DFT (PBEsol) run on IrGe (P63/mmc), on the lattice of IrSn finished: theoretical band-gap energy = 0.00 eV; vs measured: unstrained IrGe (phase not stated): band gap 0 eV (a metal, no gap)
DFT-LDA run on Nb4B2SnS (P-6m2) finished: DOS within ~0.2 eV of EF = 0.395 states/eV per atom
PET-MAD-S 1.6 (machine-learned potential) run on cubic K2CdF6 (#225) finished: formation energy per atom = -2.11 eV/atom
mBEEF run on monoclinic YLuSi2O7 (#5) finished: alloy formation enthalpy from the C2/m parent compounds Y2Si2O7 and Lu2Si2O7 = -0.577 meV per atom